Calculated properties

Sr2ZnInSn2 (space group P63/mmc, hexagonal)
functional: DFT-r2SCAN
ρ: 5.29 g/cc
energy of cohesion: 2.83 eV per atom
N(E_F): 0.444 per eV per atom